DFT results

compound, symmetry, system, method, calculated electronic band gap [eV], expt.
Mg4SeTe3, R3m, -, r²SCAN+rVV10, 2.51, -
Cd2Be4SOTe4, #5, -, DFT (LDA), 0.70, -
ScAlN2, Pmmn, -, HSE12, 2.31, -
Sr2IrNiO6, #87, -, DFT-PBEsol, 0.00, -
BeHgZn2S4, R3m, -, DD-RSH-CAM, 2.47, -
SnPbSi2O8, #35, -, mBJ, 2.32, -
Ca2PdCuP2, #187, -, HSEsol+SOC, 0.00, -
LiRuO3, #11, -, DFT-HSE06, 0.00, -
GaAl3PAs3, Pmm2, -, WC, 1.26, -
Ta2MoIr, #225, -, rVV10, 0.00, -
CaAg3Zn2, #65, -, DFT-HSE06, 0.00, -
Ti4Rh, #166, -, r²SCAN+SOC, 0.00, -
W3S2Se4, #156, -, HISS, 0.00, -
Cu2CdSnSTe3, #8, at 2 GPa, DFT-HSE06, 0.87, -
Ag4Au2TaNbSe8, P-4m2, -, DFT-HSE06, 2.00, -
AlB2-type ScB2, -, -, HSEsol, 0.00, "band gap 0 eV (a metal, no gap)"
ordered Sr0.5Ca0.5ScNO, #6, -, DFT-PBEsol, 1.99, -
CdAlPS, #160, -, B1WC, 2.74, -
SnGeSi6, P-42m, "+2.4% biaxial strain in the (001) plane, other dimensions held", r²SCANh, 0.84, -
La3ZnCdSn2, #44, -, DFT-PBEsol, 0.00, -
NiCu2Al, #123, -, HISS, 0.00, -
Mg4HgZnO6, #164, -, DFT-PBEsol, 1.17, -
calcite CaCO3, -, "+2.25% biaxial strain in the (10-10) plane, other dimensions held", DFT-r2SCAN, 5.64, -
VWRhNi, #47, on the lattice of VWRhPt, HSE12, 0.00, -
InAlO3, #160, -2.4% biaxial strain in the (11-20) plane, DFT-HSE06, 3.99, -
ScGaAlN3, #156, -1% uniaxial strain along [1-100], M06-SX, 2.83, -
ordered Ge0.5Si0.5C, #115, -, GFN1-xTB (tight binding), 2.22, -
Ta2AlC MAX phase, -, -2.4% biaxial strain in the (10-10) plane, PBEsol+SOC, 0.00, "unstrained Ta2AlC (211 MAX phase, P63/mmc): band gap 0 eV (a metal, no gap)"
tetragonal SrMoO4, -, +4.5% biaxial strain in the (100) plane, DFT-HSE06, 5.18, -
MgSrCu2, #194, -, AM05+SOC, 0.00, -
ordered AgCdI1.5Cl1.5, #8, -, DD-RSH-CAM, 3.12, -
LiKHgTe, #216, -, AM05, 1.05, -